Within optB88-vdW, NiSeS in P21/c is found to have a near-Fermi-level density of states (DOS, window half-width ≈ 0.4 eV) of 0.678 states/eV per atom.

Within PET-OMat-S (machine-learned potential), the V_Ge^{0} defect (site 2 of 2) in ST12 Ge (24-atom cell, from the pure elements) is found to have a defect formation enthalpy ΔHf of 1.75 eV.

Within LDA, GeS2Se2Sn in C2 is found to have a CBM effective mass of 0.25 m_0.

Within SevenNet-0+D3(BJ) (machine-learned potential), Sn substituting for Al (site 1 of 3) in GaAl3O6 in R3 (1 in 12) is found to have a ΔE_sub of 5.35 eV.